DFT results

When tetragonal Y₄InS₃ in I4/mmm is calculated with HSE06, the calculated band gap is 0.00 eV. When the (100) facet of tetragonal Cs₂AuH₅ in I4mm (12.4 Å thick film) is calculated with HSE06, the ionization energy is 3.62 eV. When O on the Cl site (2-fold site) in monoclinic MgTl₂Cl₄ in C2/m (12.5% O substitution) is calculated with BLYP, the net spin moment of the cell is 1 μB and the largest spin moment on one atom is 0.664 μB. We ran HSE06 on the (100) facet of tetragonal ordered TiTa₀.₅Nb₀.₅N₂ in I4/mmm (10.8 Å thick film) and found that its calculated band gap is 0.00 eV. When the (111) facet of cubic Mn₂Rh₆B in Fm-3m (4.5 Å thick film) is calculated with PBEsol, the density of states within about 0.2 eV of the Fermi level is 1.464 states/eV per atom, the spin polarisation near the Fermi level is 28.02 % and the largest spin moment on one atom is 3.826 μB. When the (110) facet of tetragonal MoCu₄ in I4/mmm (3.6 Å thick film) is calculated with r2SCAN+SOC, the work function is 4.54 eV. We ran PBEsol on MgZnGa in P-6m2 and found that its density of states within about 0.4 eV of the Fermi level is 0.284 states/eV per atom. We ran HSE06+D3(BJ) on a free-standing 2D crystal of monoclinic MnCoO₄ in C2/m (layer number N = 1) and found that its calculated band gap is 2.77 eV. We ran LDA+SOC on rhombohedral InAlSe₃ in R3m (remark: doubtful: it includes the strain energy of another functional's geometry) and found that its energy of formation is -0.61 eV/atom. We ran WC on the (100) facet of orthorhombic Y₂CuTe in Cmcm (8.1 Å thick film) (remark: doubtful: it includes the strain energy of another functional's geometry) and found that its surface energy is 1.14 J/m2. We ran PBEsol on monoclinic La₃Pt₂Si₄ in C2/m and found that its bulk modulus is 104 GPa. We ran HSE06 on tetragonal BeCu₂SnTe₄ in I-4 and found that its calculated widest gap near the Fermi level is 0.911 eV and its calculated gap between filled and empty levels is 0.911 eV. When Co on the Si site in SrSi2-type BaSi₂ (site fraction 1/32) is calculated with r2SCAN, the lattice constant a is 6.726 Å, the mean distance from the doped site to its 3 nearest neighbours is 2.318 Å and the change in volume per atom is -0.501 %. When Ga on the Au site in cubic CaAu₂In in Fm-3m (site fraction 1/16) is calculated with r2SCAN, the density of states within about 0.4 eV of the Fermi level is 0.359 states/eV per atom. We ran HSE06 on the (001) surface of WIr8 in I4/mmm (7.7 Å film) and found that its work function is 5.47 eV. When the (10-10) facet of hexagonal La₃FeGa₃Ge₂ in P-62m (18.5 Å thick film) is calculated with r2SCAN+rVV10, the surface energy is 1.04 J/m2. When the (010) facet of monoclinic ordered Rb₀.₂Na₀.₈I in C2/m (6.9 Å thick film) is calculated with LDA, the ionization energy is 5.26 eV. When Ni on the Cu site in monoclinic La₃Cu₂Al₃ in P2₁/m (site fraction 1/8) is calculated with r2SCAN, the substitution energy is -0.16 eV. We ran SOGGA on a neutral vacant In site (site 1 of 5) in tetragonal CaLa₃In₁₂ in P4/mmm (32-site supercell) and found that its density of states within about 0.4 eV of the Fermi level is 0.514 states/eV per atom. When S substituting for O in RuO3 in P6322 (1 in 18) is calculated with OFR2 (remark: doubtful: it includes the strain energy of another functional's geometry), the substitution energy is 0.86 eV. When the (110) facet of orthorhombic MgY₃Pd₂CuAl₂ in Amm2 (7.5 Å thick film) is calculated with HSEsol, the work function is 3.30 eV. We ran r2SCAN+D3(BJ) on monoclinic TiTe₃ in P2₁/m and found that its calculated band gap is 0.00 eV. When the (001) facet of tetragonal LaCoBC in P4/nmm (7.7 Å thick film) is calculated with PBEsol, the surface energy is 0.84 J/m2. When Ga substituting for Pd in B2 PdAl in Pm-3m (12.5% Ga) is calculated with r2SCAN+SOC, the density of states within about 0.4 eV of the Fermi level is 0.257 states/eV per atom.